Q: What does hybrid DFT (HSE06) give for an Al atom (bonded to 4 O at 1.75 to 1.80 Å; 2.4 Å from the defect's centre; 4.2 Å into the amorphous Al2O3 from the interface) at an O vacancy (charge +2; 4.4 Å into the amorphous Al2O3 from the interface) in a stack of a-Al2O3 on a-SiO2 (remark: one small model of the interface; includes a wider rearrangement of the stack)?
A: The ground-state Al partial charge from intrinsic atomic orbitals is 1.33 e.

Q: What does hybrid DFT (HSE06) give for an Al atom (bonded to 4 O at 1.74 to 1.77 Å; 4.8 Å into the amorphous Al2O3 from the interface) in a stack of amorphous Al2O3 film on a β-Ga2O3(-201) substrate (remark: one small model of the interface; the glass has partly ordered)?
A: The ground-state Al partial charge from intrinsic atomic orbitals is 1.33 e.